Simulation summary

Formula	Symmetry	System	Functional	Remark	Result
Ta2NiGe	P21/m	-	DFT-HSE06	-	density of states within about 0.2 eV of the Fermi level 0.541 states/eV per atom
Mg3HgSe2Te2	Amm2, #38	-	DFT-HSE06	-	computed band gap 1.67 eV
CdHg2Se2Te(110) surface	Cmc21, #36	13.2 Å thick film	DFT-HSE06	-	ionization energy 5.77 eV
Pd3Ni7(100) surface	C2/m, #12	19.1 Å thick film	DFT-HSE06	doubtful: the cells may be in different spin or electronic states, so their differences needn't come from the stated change	net moment 0.73 μB/atom
BaIn2Te4	I422, #97	-	DFT-HSE06	-	lattice constant a 8.667 Å; lattice constant c 7.146 Å
Hf2Zr2SiC2	Cmcm, #63	-	AM05	doubtful: it includes the strain energy of another functional's geometry	energy of mixing from Zr4SiC2 and Hf4SiC2 in the Cmcm structure 19.61 meV/atom
Sr3VN3	Cmcm, #63	neutral vacant strontium site (site 2 of 2), vs. pure elements, 28 atoms/cell	r2SCAN+rVV10	-	defect formation energy 3.68 eV
ZrTiTa2N4	Pmm2, #25	-	HSE12	-	density of states within about 0.4 eV of the Fermi level 0.233 states/eV per atom
Mg2ZrPt9	P4/mmm	neutral Mg-on-Pt antisite (site 1 of 4), 24-atom cell	DFT-HSE06	-	density of states within about 0.4 eV of the Fermi level 0.471 states/eV per atom
alpha-AgGaO2	R-3m	Cr substituting for Ga, 14.3% Cr	DFT-r2SCAN	-	net spin moment of the cell 3.001 μB
Ir3Rh3TiAl	Fmmm, #69	-	DFT (LDA)	doubtful: it includes the strain energy of another functional's geometry	energy of mixing from Ir3Rh3Al2 and Ir3Rh3Ti2 in the Pmmm structure -13.18 meV/atom
La3BiS2(11-20) surface	P-3m1, #164	8.6 Å thick film	DFT-r2SCAN	-	surface energy 0.94 J/m2